Relaxed structures from a DFT study of an Al vacancy near the interface of Al2O3 on Al0.25Ga0.75N(0001)

They can include metastable forms and reference structures, such as a clean host or a free molecule. Learned potentials proposed many of the starting structures, and made any amorphous part.

A periodic cell (Al70Ga56H4N75O79, charge +4, net moment 1 μB), relaxed in HSE06:
284
Lattice="11.4785 0 0 -0.4415 11.47 0 -0.3357 -0.4538 23.5157" pbc="T T T"
N 3.442 0.895 0.024
N 0.739 10.084 0.04
N 2.514 4.011 0.083
N 10.917 4.787 0.091
N 7.802 5.459 0.086
N 0.304 1.682 0.151
N 8.681 2.39 0.162
N 4.688 6.262 0.218
N 6.9 8.569 0.191
N 3.925 9.326 0.211
N 1.712 7.082 0.264
N 10.01 7.831 0.312
Ga 2.527 10.588 0.301
N 9.074 10.917 0.321
N 6.475 0.15 0.391
N 5.544 3.09 0.515
Ga 2.122 2.202 0.618
Ga 10.43 3.012 0.721
Ga 7.323 3.694 0.745
Al 5.083 1.38 0.824
Ga 4.283 4.447 0.802
Ga 1.186 5.248 0.761
Ga 9.535 5.981 0.775
Ga 6.52 6.736 0.772
Al 3.466 7.556 0.798
Ga 0.317 8.327 0.796
Al 5.656 9.81 0.828
Ga 10.904 11.357 0.751
Al 8.245 0.72 0.87
Ga 8.646 9.083 0.869
N 1.912 2.385 2.569
N 10.479 2.977 2.695
N 1.206 5.34 2.737
N 9.593 6.003 2.745
N 6.514 6.782 2.741
N 3.389 7.566 2.708
N 5.691 9.858 2.738
N 10.93 11.393 2.717
N 8.217 0.688 2.759
N 7.391 3.713 2.756
N 4.263 4.503 2.783
N 0.39 8.315 2.757
N 8.742 9.092 2.799
N 5.002 1.225 2.922
Ga 5.612 3.236 3.325
Al 6.578 0.094 3.409
Ga 0.293 1.712 3.359
Ga 8.718 2.482 3.379
Ga 2.513 4.05 3.361
Ga 10.929 4.753 3.369
Ga 7.83 5.49 3.376
Ga 4.769 6.249 3.373
Al 1.672 7.055 3.368
Ga 10.032 7.761 3.37
Ga 7.017 8.523 3.408
Ga 9.113 10.894 3.388
Ga 4.131 9.117 3.453
Ga 0.443 10.024 3.495
N 3.996 0.559 3.585
N 3.829 0.681 4.836
N 6.608 0.147 5.268
N 0.306 1.73 5.307
N 8.786 2.474 5.325
N 5.671 3.257 5.279
N 2.547 4.007 5.3
N 10.935 4.716 5.333
N 7.832 5.566 5.32
N 4.807 6.322 5.317
N 1.678 7.059 5.259
N 10.063 7.851 5.314
N 7.018 8.561 5.349
N 3.884 9.346 5.29
N 0.85 10.155 5.308
N 9.219 10.84 5.331
Ga 5.357 1.486 5.901
Ga 7.443 3.767 5.937
Ga 4.341 4.519 5.923
Ga 9.614 6.042 5.942
Al 6.55 6.811 5.933
Al 8.763 9.088 5.947
Al 2.588 10.56 5.864
Ga -0.085 -0.057 6.014
Ga 8.352 0.681 5.968
Al 10.464 2.994 5.969
Ga 1.198 5.315 5.975
Ga 3.437 7.54 5.962
Ga 0.356 8.309 5.971
Ga 5.699 9.858 5.969
Ga 1.851 2.462 6.085
N 2.593 10.645 7.737
N 5.173 1.46 7.807
N 4.281 4.514 7.839
N 6.548 6.822 7.803
N 8.773 9.113 7.825
N -0.039 -0.034 7.928
N 8.309 0.715 7.897
N 2.061 2.257 7.938
N 10.517 2.92 7.86
N 7.455 3.714 7.871
N 1.263 5.248 7.923
N 9.637 6.031 7.866
N 3.441 7.638 7.874
N 0.368 8.339 7.883
N 5.605 9.884 7.871
Ga 4.781 6.319 8.442
Ga 6.521 0.204 8.518
Ga 3.423 0.937 8.501
Al 8.761 2.464 8.485
Ga 5.645 3.258 8.454
Al 2.595 4.02 8.527
Ga 10.916 4.739 8.536
Ga 7.858 5.54 8.49
Ga 1.691 7.073 8.543
Ga 10.071 7.81 8.532
Ga 6.987 8.622 8.469
Al 3.873 9.396 8.469
Ga 0.831 10.115 8.546
Ga 9.206 10.888 8.538
Al 0.315 1.699 8.599
N 4.779 6.297 10.34
N 3.858 9.435 10.346
N 3.376 0.911 10.444
N 8.79 2.483 10.351
N 5.615 3.284 10.368
N 2.662 3.999 10.405
N 7.824 5.553 10.42
N 6.952 8.713 10.381
N 6.468 0.224 10.454
N 0.312 1.696 10.508
N 10.889 4.715 10.483
N 1.703 7.046 10.488
N 10.077 7.78 10.458
N 0.865 10.064 10.486
N 9.228 10.897 10.461
Ga 7.418 3.733 10.928
Ga 1.243 5.22 10.921
Ga 5.134 1.529 11.031
Al 4.4 4.579 11.002
Ga 6.514 6.877 10.979
Ga 3.506 7.618 10.985
Ga 8.756 9.121 11.027
Al 5.602 9.923 10.989
Ga 8.29 0.703 11.075
Ga 2.095 2.245 11.085
Al 10.465 2.95 11.066
Al 2.564 10.62 11.103
Ga -0.049 -0.175 11.206
Ga 9.55 6.031 11.186
Ga 0.351 8.276 11.167
H 8.308 0.706 12.611
O 7.344 3.372 12.744
O 4.764 4.784 12.748
O 1.168 5.003 12.735
O 6.606 7.364 12.731
O 5.328 9.921 12.716
O 4.737 2.034 12.826
O 3.882 7.49 12.774
O 9.077 8.965 12.834
O 10.412 2.993 12.876
O 2.59 10.803 12.88
O 1.877 2.436 12.987
O 9.013 6.128 12.998
O 0.247 7.884 13.047
O -0.231 10.724 12.988
Al 5.698 3.393 13.618
Al 8.159 7.657 13.571
Al 0.513 3.577 13.678
Al 5.326 8.313 13.693
Al 8.761 2.857 13.755
Al 4.004 6.051 13.804
Al 0.849 6.389 13.797
Al 4.156 10.754 13.816
Al 3.329 2.161 13.972
Al 10.58 9.193 13.961
Al 1.143 11.154 14.19
O 8.701 1.286 14.618
O -0.354 5.373 14.607
O 2.419 6.184 14.66
O 5.559 0.407 14.794
O 4.152 3.542 14.808
Al 9.346 5.717 14.772
O 6.968 8.582 14.755
O 4.23 9.322 14.842
O 5.106 6.803 14.922
O 3.116 0.666 14.96
O 9.044 3.969 15.049
O 9.613 7.609 14.984
O 0.442 0.8 15.071
O 6.708 2.918 15.067
O 0.754 9.647 15.126
O 9.485 10.196 15.124
Al 10.166 0.446 15.263
Al 7.054 1.094 15.423
O 0.837 3.36 15.41
O 7.548 5.882 15.496
Al 8.005 9.56 15.84
Al 6.518 7.252 15.998
Al 7.52 4.162 16.14
Al 4.527 0.741 16.312
Al -0.126 4.751 16.336
Al 2.352 6.347 16.426
O 7.277 11.03 16.407
Al 0.522 1.94 16.538
Al 4.346 3.863 16.541
Al 4.025 9.027 16.517
O 10.302 1.283 16.791
O 9.745 5.702 16.843
O 2.519 8.098 16.767
Al 0.988 9.107 16.772
O 0.743 6.137 16.898
Al 9.643 7.481 16.88
O 6.134 1.341 17.022
O 3.787 2.257 17.044
O 7.991 8.186 16.98
O 5.925 4.473 17.133
O 5.306 7.975 17.224
O 3.258 5.094 17.292
O 10.809 8.771 17.309
O 3.933 10.654 17.286
O -0.221 3.418 17.564
O 8.466 3.715 17.662
Al 7.15 0.298 17.917
O 1.508 1.326 17.994
Al 9.587 2.39 17.95
O 1.571 9.812 18.375
Al 9.057 5.252 18.55
O 8.458 1.12 18.664
Al 3.116 2.197 18.65
Al 5.882 4.606 18.911
O 9.712 7.132 18.893
Al 5.058 7.596 18.928
Al 10.227 9.179 18.964
Al 1.476 -0.098 19.097
O 5.876 10.72 19.08
O 2.084 3.577 19.23
Al 2.918 5.217 19.209
Al 4.065 10.584 19.162
O -0.661 10.9 19.213
Al 0.244 3.359 19.337
O 4.645 5.933 19.282
O 8.653 10.025 19.25
O 4.776 3.236 19.365
O 1.669 6.565 19.369
O 3.74 8.736 19.367
O 3.388 0.561 19.472
O 10.542 2.05 19.481
O 10.599 4.831 19.538
Al 1.923 8.362 19.511
Al 9.814 0.39 19.563
O 7.481 5.122 19.565
Al -0.197 6.569 19.689
Al 7.067 9.618 19.729
O 6.469 8.019 19.82
O 0.099 8.441 19.959
O 1.579 -0.326 21.022
Al 5.186 2.866 21.069
O 3.031 5.046 21.143
O 0.527 3.513 21.22
O 3.981 10.56 21.197
O 9.239 0.531 21.297
O 6.618 1.964 21.288
Al 3.207 0.419 21.433
O 2.013 8.617 21.358
O 3.479 2.24 21.454
O 8.877 3.741 21.473
O 5.741 4.596 21.461
Al 7.537 5.006 21.493
O 10.808 6.289 21.464
Al 0.4 9.516 21.526
O 7.179 9.666 21.513
O 7.981 6.801 21.617
O 4.818 7.511 21.624
O 9.98 9.188 21.63
Al 2.233 3.569 21.698
Al 10.551 4.455 21.655
Al 6.609 7.967 21.736
Al 8.264 2.025 21.771
Al 3.69 8.894 21.75
Al 4.451 5.768 21.855
Al 9.592 7.437 21.986
Al 8.695 10.389 22
H -0.076 1.211 22.648
H 1.344 6.648 22.759
H 6.124 -0.255 22.88

A periodic cell (Al70Ga56H4N75O79, charge +4, net moment 1 μB), relaxed in HSE06:
284
Lattice="11.4785 0 0 -0.4415 11.47 0 -0.3357 -0.4538 23.5157" pbc="T T T"
N 3.517 0.875 0.04
N 5.593 3.185 0.028
N 8.739 2.393 0.143
N 10.958 4.783 0.099
N 7.85 5.49 0.065
N 0.787 10.076 0.061
N 2.531 3.931 0.177
N 4.716 6.265 0.195
N 6.93 8.574 0.176
N 3.956 9.307 0.2
N 6.565 0.138 0.253
N 0.396 1.671 0.267
N 1.736 7.049 0.276
N 10.046 7.831 0.311
Ga 2.58 10.578 0.312
N 9.124 10.908 0.308
Al 5.235 1.454 0.606
Ga 7.363 3.718 0.643
Ga 10.478 3.01 0.722
Ga 4.33 4.443 0.741
Ga 6.544 6.746 0.745
Al 8.298 0.714 0.836
Ga 2.229 2.115 0.755
Ga 1.218 5.216 0.794
Ga 9.576 5.984 0.769
Al 3.49 7.543 0.783
Ga 0.353 8.315 0.801
Al 5.683 9.828 0.787
Ga 10.941 11.333 0.77
Ga 8.673 9.079 0.855
N 5.455 1.476 2.532
N 8.248 0.685 2.733
N 10.514 2.976 2.696
N 7.406 3.742 2.669
N 4.291 4.466 2.725
N 9.614 5.999 2.741
N 6.512 6.794 2.72
N 3.389 7.548 2.698
N 5.668 9.891 2.704
N 10.924 11.377 2.735
N 1.244 5.274 2.765
N 0.396 8.295 2.763
N 8.736 9.085 2.788
N 2.221 2.023 2.933
Al 6.543 0.158 3.326
Ga 8.714 2.49 3.337
Ga 5.656 3.241 3.302
Ga 7.835 5.507 3.339
Ga 4.77 6.235 3.339
Ga 0.224 1.684 3.42
Ga 2.562 4.013 3.422
Ga 10.941 4.75 3.389
Al 1.673 7.027 3.375
Ga 10.027 7.759 3.371
Ga 6.998 8.544 3.385
Ga 4.127 9.111 3.423
Ga 9.101 10.882 3.379
Ga 0.439 10.005 3.508
N 2.8 0.96 3.592
N 2.946 0.951 4.855
N 6.507 0.186 5.215
N 3.816 9.424 5.242
N 0.22 1.743 5.333
N 8.742 2.496 5.297
N 5.621 3.261 5.254
N 2.519 4.045 5.334
N 10.902 4.729 5.341
N 7.793 5.578 5.291
N 4.771 6.342 5.29
N 1.641 7.065 5.261
N 10.013 7.853 5.314
N 6.963 8.587 5.329
N 0.763 10.125 5.337
N 9.154 10.845 5.325
Ga 8.316 0.699 5.943
Ga 7.426 3.795 5.928
Ga 4.3 4.548 5.931
Ga 9.579 6.047 5.939
Al 6.511 6.829 5.914
Ga 3.392 7.571 5.941
Al 8.714 9.094 5.943
Ga 5.637 9.887 5.943
Al 2.487 10.597 5.859
Ga 11.331 -0.052 6.02
Ga 5.464 1.549 5.988
Ga 1.948 2.337 5.975
Al 10.437 3.005 5.978
Ga 1.175 5.305 5.987
Ga 0.306 8.299 5.981
N 2.551 10.658 7.732
N 5.139 1.474 7.827
N 4.252 4.528 7.841
N 6.513 6.832 7.787
N 8.734 9.121 7.821
N 5.565 9.9 7.849
N -0.083 -0.027 7.932
N 8.262 0.727 7.876
N 2.031 2.257 7.897
N 10.47 2.932 7.865
N 7.415 3.724 7.861
N 1.227 5.258 7.933
N 9.597 6.038 7.863
N 3.41 7.656 7.856
N 0.33 8.339 7.892
Ga 4.746 6.336 8.44
Ga 6.492 0.199 8.534
Ga 3.362 0.951 8.504
Al 8.725 2.473 8.487
Ga 5.611 3.29 8.477
Al 2.552 4.009 8.504
Ga 10.88 4.748 8.538
Ga 7.822 5.553 8.491
Ga 1.66 7.079 8.543
Ga 10.033 7.815 8.536
Ga 6.948 8.632 8.459
Al 3.833 9.412 8.463
Ga 0.789 10.12 8.546
Ga 9.168 10.897 8.537
Al 0.295 1.717 8.574
N 4.75 6.304 10.339
N 3.831 9.443 10.342
N 3.35 0.917 10.447
N 8.757 2.488 10.353
N 5.588 3.292 10.381
N 2.635 4.001 10.392
N 7.794 5.559 10.42
N 6.919 8.722 10.373
N 6.439 0.229 10.459
N 0.288 1.705 10.497
N 10.858 4.722 10.486
N 1.679 7.053 10.487
N 10.045 7.785 10.461
N 0.838 10.069 10.486
N 9.194 10.905 10.461
Ga 7.393 3.741 10.944
Ga 1.218 5.223 10.915
Ga 5.104 1.536 11.043
Al 4.366 4.586 11.009
Ga 6.486 6.886 10.981
Ga 3.479 7.626 10.99
Ga 8.726 9.127 11.029
Al 5.572 9.927 10.996
Ga 8.261 0.71 11.085
Ga 2.067 2.253 11.086
Al 10.44 2.955 11.065
Al 2.537 10.626 11.108
Ga -0.074 -0.165 11.202
Ga 9.523 6.034 11.194
Ga 0.324 8.279 11.166
H 8.268 0.707 12.619
O 1.153 5.006 12.731
O 6.597 7.376 12.729
O 5.309 9.928 12.723
O 4.725 2.035 12.839
O 7.327 3.378 12.757
O 4.735 4.781 12.757
O 3.871 7.495 12.777
O 9.065 8.967 12.833
O 10.395 2.995 12.876
O 2.578 10.809 12.886
O 1.868 2.441 12.99
O 8.993 6.121 13.009
O 0.23 7.883 13.046
O -0.243 10.728 12.984
Al 5.686 3.393 13.64
Al 8.153 7.658 13.576
Al 0.499 3.58 13.682
Al 5.318 8.318 13.701
Al 8.747 2.86 13.77
Al 3.991 6.058 13.81
Al 0.838 6.388 13.799
Al 4.144 10.764 13.835
Al 3.316 2.167 13.989
Al 10.574 9.197 13.958
Al 1.138 11.153 14.189
O 8.704 1.283 14.623
O -0.361 5.37 14.612
O 2.408 6.181 14.666
O 5.56 0.408 14.81
O 4.154 3.532 14.839
Al 9.333 5.71 14.792
O 6.965 8.576 14.765
O 5.101 6.804 14.921
O 4.226 9.323 14.851
O 3.121 0.668 14.974
O 9.594 7.602 14.989
O 0.45 0.799 15.071
O 6.707 2.916 15.083
O 9.036 3.965 15.064
O 0.756 9.642 15.118
O 9.488 10.194 15.124
Al 10.173 0.447 15.268
Al 7.059 1.088 15.435
O 0.841 3.357 15.409
O 7.529 5.863 15.533
Al 8.012 9.554 15.845
Al 6.514 7.246 16.009
Al 7.512 4.146 16.182
Al 4.535 0.746 16.339
Al -0.121 4.741 16.34
Al 2.356 6.334 16.438
O 7.288 11.025 16.413
Al 4.031 9.017 16.528
Al 0.547 1.934 16.552
Al 4.36 3.857 16.578
O 10.321 1.274 16.797
O 9.749 5.695 16.84
O 2.523 8.088 16.765
Al 0.997 9.101 16.763
O 0.749 6.121 16.917
Al 9.641 7.473 16.892
O 6.152 1.335 17.037
O 7.993 8.187 16.993
O 3.817 2.257 17.106
O 5.933 4.423 17.221
O 5.302 7.95 17.234
O 3.279 5.102 17.31
O 10.82 8.759 17.297
O 3.953 10.644 17.295
O -0.208 3.411 17.567
O 8.491 3.7 17.675
Al 7.17 0.295 17.929
O 1.526 1.336 18.007
Al 9.611 2.38 17.957
O 1.587 9.8 18.364
Al 9.083 5.238 18.555
O 8.488 1.102 18.669
Al 3.223 2.222 18.754
O 9.737 7.115 18.89
Al 5.07 7.564 18.939
Al 5.89 4.535 19.024
Al 10.266 9.179 18.954
Al 1.508 -0.097 19.076
O 5.906 10.698 19.079
O 2.104 3.577 19.238
Al 2.926 5.202 19.239
Al 4.097 10.568 19.166
O -0.628 10.895 19.193
Al 0.28 3.338 19.336
O 4.646 5.908 19.343
O 8.693 10.009 19.251
O 1.697 6.555 19.383
O 3.76 8.722 19.37
O 3.402 0.525 19.475
O 10.561 2.045 19.489
O 4.78 3.185 19.518
O 10.638 4.82 19.546
Al 1.943 8.355 19.503
Al 9.852 0.378 19.556
O 7.522 5.114 19.571
Al -0.169 6.557 19.682
Al 7.104 9.591 19.705
O 6.492 7.998 19.809
O 0.124 8.429 19.949
O 1.585 -0.347 21.027
O 6.706 1.964 21.237
O 0.547 3.481 21.244
O 3.032 5.007 21.208
O 4.002 10.547 21.199
O 9.304 0.518 21.296
Al 5.231 2.848 21.347
Al 3.204 0.389 21.413
O 5.804 4.648 21.428
O 2.033 8.599 21.356
O 3.423 2.186 21.462
O 8.927 3.753 21.477
Al 7.593 5.026 21.472
O 10.851 6.285 21.467
Al 0.432 9.5 21.527
O 7.226 9.655 21.491
O 8.029 6.818 21.603
O 4.849 7.516 21.617
O 10.031 9.181 21.637
Al 8.337 2.023 21.738
Al 10.593 4.455 21.653
Al 6.643 7.963 21.722
Al 3.71 8.882 21.739
Al 2.236 3.518 21.753
Al 4.479 5.773 21.817
Al 9.637 7.436 21.984
Al 8.741 10.378 21.984
H 6.289 -0.358 22.745
H 0.097 1.226 22.761
H 1.351 6.598 22.771

A periodic cell (Al70Ga56H4N75O79, charge +3), relaxed in HSE06:
284
Lattice="11.4785 0 0 -0.4415 11.47 0 -0.3357 -0.4538 23.5157" pbc="T T T"
N 2.524 4.048 0.035
Ga 2.204 2.212 0.146
N 8.719 2.42 0.147
N 10.936 4.817 0.095
N 7.835 5.526 0.067
N 0.821 10.134 0.111
N 0.347 1.697 0.158
N 4.695 6.331 0.21
N 6.907 8.62 0.192
N 6.543 0.166 0.267
N 1.73 7.11 0.279
N 10.039 7.867 0.324
N 3.908 9.393 0.308
N 9.115 10.943 0.323
Al 5.222 1.497 0.723
Ga 10.458 3.042 0.706
Ga 7.34 3.75 0.657
Ga 4.321 4.492 0.696
Ga 1.203 5.28 0.731
Ga 9.56 6.024 0.782
Ga 6.534 6.791 0.76
Al 3.475 7.615 0.848
Ga 0.345 8.374 0.827
Ga 2.56 10.718 0.781
Ga 10.939 11.345 0.785
Al 8.267 0.735 0.857
Ga 8.655 9.11 0.874
Al 5.659 9.87 0.856
N 5.345 1.46 2.561
N 10.522 2.986 2.681
N 7.399 3.778 2.668
N 4.318 4.514 2.68
N 1.221 5.329 2.72
N 9.617 6.017 2.749
N 6.522 6.821 2.725
N 3.379 7.612 2.747
N 10.924 11.353 2.744
N 8.265 0.681 2.751
N 0.375 8.321 2.781
N 8.709 9.077 2.8
N 5.644 9.913 2.752
N 2.515 10.832 2.939
Al 6.478 0.231 3.283
Ga 8.658 2.492 3.324
Ga 5.631 3.157 3.252
Ga 7.829 5.524 3.339
Ga 4.778 6.333 3.332
Ga 2.636 4.332 3.43
Ga 10.931 4.763 3.381
Al 1.664 7.096 3.37
Ga 10.038 7.794 3.374
Ga 6.938 8.591 3.398
Ga 3.908 9.385 3.407
Ga 9.093 10.85 3.384
Ga -0.01 1.591 3.477
Ga 0.685 10.069 3.458
N 2.86 0.572 3.612
N 3.031 0.609 4.872
N 6.521 0.149 5.214
N 5.639 3.218 5.239
N 0.247 1.69 5.33
N 8.764 2.466 5.29
N 2.537 3.938 5.261
N 10.914 4.687 5.331
N 7.802 5.544 5.296
N 4.784 6.279 5.289
N 1.653 6.998 5.264
N 10.011 7.811 5.323
N 6.975 8.55 5.348
N 3.852 9.323 5.326
N 9.161 10.811 5.336
N 0.758 10.053 5.367
Ga 8.311 0.66 5.927
Ga 2.024 2.187 5.887
Ga 7.43 3.757 5.911
Ga 4.34 4.488 5.909
Ga 9.582 6.014 5.931
Al 6.521 6.795 5.91
Ga 3.425 7.518 5.934
Al 8.716 9.056 5.942
Ga 5.637 9.843 5.938
Al 2.499 10.433 5.939
Ga 5.46 1.497 5.957
Al 10.453 2.969 5.979
Ga 1.182 5.242 5.978
Ga 0.302 8.251 5.969
Ga 10.909 11.324 6.021
N 5.145 1.427 7.814
N 2.057 2.192 7.836
N 4.257 4.476 7.82
N 6.521 6.788 7.789
N 8.746 9.08 7.827
N 2.554 10.585 7.795
N -0.071 -0.075 7.937
N 8.273 0.69 7.873
N 10.485 2.889 7.86
N 7.425 3.682 7.853
N 1.242 5.197 7.918
N 9.608 5.992 7.86
N 3.421 7.596 7.867
N 0.339 8.283 7.895
N 5.579 9.859 7.864
Ga 4.754 6.284 8.432
Ga 6.502 0.159 8.522
Ga 3.378 0.894 8.498
Al 0.315 1.669 8.549
Al 8.734 2.431 8.477
Ga 5.62 3.236 8.458
Al 2.564 3.945 8.476
Ga 10.89 4.705 8.53
Ga 7.83 5.51 8.482
Ga 1.674 7.028 8.532
Ga 10.042 7.771 8.53
Ga 6.957 8.594 8.454
Al 3.854 9.353 8.477
Ga 9.175 10.861 8.529
Ga 0.793 10.062 8.562
N 8.768 2.453 10.346
N 4.762 6.261 10.336
N 3.358 0.88 10.447
N 5.596 3.254 10.368
N 2.643 3.955 10.371
N 7.804 5.522 10.417
N 6.931 8.684 10.374
N 3.844 9.4 10.357
N 6.447 0.197 10.456
N 0.301 1.671 10.48
N 10.869 4.685 10.479
N 1.689 7.01 10.483
N 10.053 7.746 10.46
N 0.845 10.027 10.503
N 9.204 10.873 10.457
Ga 7.401 3.703 10.93
Ga 1.23 5.181 10.903
Ga 5.111 1.502 11.036
Al 4.374 4.545 10.996
Ga 6.497 6.85 10.978
Ga 3.49 7.583 10.983
Ga 8.739 9.094 11.021
Al 5.586 9.892 10.991
Ga 8.269 0.675 11.079
Ga 2.076 2.215 11.081
Al 10.451 2.919 11.053
Al 2.548 10.589 11.115
Ga -0.066 -0.197 11.198
Ga 9.53 5.999 11.191
Ga 0.333 8.237 11.163
H 8.279 0.678 12.614
O 7.331 3.353 12.748
O 4.739 4.755 12.748
O 1.165 4.985 12.723
O 6.609 7.349 12.728
O 5.331 9.907 12.721
O 4.722 2.025 12.832
O 3.887 7.475 12.771
O 9.08 8.954 12.829
O 10.4 2.974 12.869
O 2.596 10.8 12.897
O 1.867 2.421 12.984
O 9.002 6.106 13.009
O 0.243 7.867 13.047
O -0.236 10.732 12.991
Al 5.688 3.376 13.632
Al 8.167 7.646 13.57
Al 0.499 3.57 13.678
Al 5.331 8.296 13.698
Al 8.752 2.853 13.764
Al 4.005 6.037 13.8
Al 0.845 6.369 13.792
Al 4.168 10.74 13.829
Al 3.316 2.161 13.985
Al 10.585 9.193 13.961
Al 1.143 11.156 14.197
O 8.702 1.279 14.62
O -0.361 5.343 14.589
O 2.422 6.164 14.648
O 5.551 0.411 14.802
O 4.154 3.522 14.842
Al 9.338 5.704 14.799
O 6.976 8.566 14.752
O 5.112 6.782 14.916
O 4.248 9.31 14.854
O 3.107 0.685 14.992
O 9.607 7.599 14.985
O 0.454 0.795 15.09
O 6.705 2.915 15.078
O 9.032 3.957 15.061
O 0.752 9.641 15.113
O 9.489 10.198 15.121
Al 10.176 0.451 15.272
Al 7.054 1.085 15.427
O 0.851 3.354 15.407
O 7.534 5.86 15.533
Al 8.014 9.552 15.837
Al 6.522 7.246 16.005
Al 7.504 4.146 16.18
Al 4.523 0.76 16.341
Al -0.112 4.752 16.329
Al 2.362 6.356 16.413
O 7.279 11.021 16.401
Al 4.038 9.033 16.539
Al 0.555 1.947 16.564
Al 4.352 3.861 16.582
O 2.527 8.104 16.732
O 10.32 1.306 16.788
O 9.757 5.698 16.826
Al 0.999 9.105 16.762
O 0.744 6.161 16.852
Al 9.654 7.48 16.899
O 6.151 1.343 17.024
O 8 8.187 16.982
O 3.816 2.271 17.137
O 5.924 4.423 17.224
O 5.323 7.964 17.214
O 3.249 5.102 17.305
O 10.818 8.78 17.298
O 3.956 10.665 17.286
O -0.186 3.437 17.569
O 8.486 3.72 17.675
Al 7.161 0.294 17.917
O 1.525 1.386 18.047
Al 9.594 2.394 17.953
O 1.569 9.824 18.354
O 8.48 1.106 18.649
Al 9.078 5.262 18.554
Al 3.253 2.242 18.804
O 9.732 7.124 18.868
Al 5.072 7.605 18.927
Al 5.884 4.564 19.034
Al 10.29 9.229 18.956
Al 1.514 -0.073 19.088
O 5.909 10.704 19.073
Al 2.932 5.271 19.214
Al 4.099 10.56 19.172
O -0.631 10.947 19.171
Al 0.254 3.362 19.337
O 2.115 3.611 19.341
O 4.654 5.946 19.294
O 1.671 6.59 19.343
O 3.738 8.738 19.261
O 8.701 10.026 19.255
O 3.421 0.529 19.477
O 10.53 2.078 19.484
O 4.772 3.219 19.549
O 10.629 4.851 19.538
Al 1.943 8.388 19.52
Al 9.84 0.401 19.559
O 7.518 5.143 19.572
Al -0.186 6.599 19.689
Al 7.112 9.612 19.719
O 6.478 8.029 19.826
O 0.116 8.461 19.964
O 1.59 -0.324 21.019
O 6.702 2.014 21.218
O 0.502 3.51 21.233
O 3.035 5.138 21.16
O 4.009 10.528 21.183
O 9.303 0.553 21.301
Al 3.23 0.368 21.43
O 3.366 2.209 21.435
Al 5.23 2.89 21.408
O 5.779 4.719 21.433
O 2.04 8.607 21.36
Al 2.233 3.625 21.541
O 8.905 3.79 21.479
Al 7.574 5.077 21.487
O 10.821 6.317 21.464
O 7.237 9.693 21.497
O 8.012 6.87 21.614
O 4.809 7.606 21.64
Al 0.475 9.538 21.614
Al 8.319 2.057 21.748
Al 10.56 4.495 21.653
Al 6.615 8.02 21.749
O 10.049 9.226 21.669
Al 4.466 5.862 21.844
Al 3.654 8.954 21.92
Al 9.626 7.484 22.003
Al 8.746 10.412 22.007
H -0.154 1.172 22.663
H 6.251 -0.345 22.761
H 1.38 6.695 22.774
N 3.184 0.45 23.494
N 5.236 2.767 23.51
